{"compound": "α-cristobalite SiO₂(101) slab terminated with NH₂ at 4.9 groups/nm²", "system": "reaction N-H* + HfCp(NMe2)3 → N-Hf(NMe2)3* + CpH (HfCp(NMe2)3 = (cyclopentadienyl)tris(dimethylamido)hafnium), 1.63 nm² supercell", "method": "optB88-vdW//r2SCAN+rVV10", "remark": "not checked against measurements; the slab has a lower form; the surface is metastable, as it has a lower form", "reaction energy (from the separated reactants to the adsorbed products) [eV]": -0.66, "reaction energy (from the separated reactants to the separated products) [eV]": -0.12, "desorption energy of the gaseous product [eV]": 0.54}
{"compound": "pristine Ru(0001)", "system": "reaction Ru(tmm)(CO)3 → Ru(tmm)(CO)2* + CO* (Ru(tmm)(CO)3 = tricarbonyl(trimethylenemethane)ruthenium) at a full inhibitor layer of 1,2-ethanedithiol (bound by ethanedithiol → C2H5S2* + ½ H2; 3.2 per nm²), less one molecule per cell,, 1.57 nm² supercell", "method": "rev-vdW-DF2//r2SCAN+rVV10", "remark": "not checked against measurements; other bonds change too", "reaction energy (from the separated reactants to the adsorbed products) [eV]": -2.06}
{"compound": "aminated (001) surface of monoclinic HfO₂ with bridging NH₂ and OH densities of 3.8 and 3.8 nm⁻², respectively", "system": "reaction Ru(tmm)(CO)3 → Ru(tmm)(CO)2* + CO (Ru(tmm)(CO)3 = tricarbonyl(trimethylenemethane)ruthenium), 1.06 nm² supercell", "method": "HSE06-D3(BJ)//r2SCAN+rVV10", "remark": "not checked against measurements; the slab has a lower form", "reaction energy (from the separated reactants to the adsorbed products) [eV]": 0.40, "reaction energy (from the separated reactants to the separated products) [eV]": 0.68, "reaction energy (from the separated reactants to the separated products, with the surface annealed) [eV]": 0.56, "desorption energy of the gaseous product [eV]": 0.27}
{"compound": "pristine W(110)", "system": "reaction [C4H9S]* + MoOF4 → F* + [C4H9S]MoOF3* at a full inhibitor layer of butanethiol (bound by BuSH → C4H9S* + ½ H2; 6.1 per nm²), 1.48 nm² supercell", "method": "optB88-vdW//r2SCAN+rVV10", "remark": "not checked against measurements", "reaction energy (from the separated reactants to the adsorbed products) [eV]": -0.97}
{"compound": "clean TiN(100)", "system": "reaction Ru(chd)(CO)3 → Ru(chd)(CO)2* + CO* (Ru(chd)(CO)3 = tricarbonyl(1,3-cyclohexadiene)ruthenium) at a full inhibitor layer of 3-hexyne (bound by hexyne → C6H9* + ½ H2; 2.8 per nm²), 1.78 nm² supercell", "method": "optB88-vdW//r2SCAN+rVV10", "remark": "not checked against measurements", "reaction energy (from the separated reactants to the adsorbed products) [eV]": 0.44}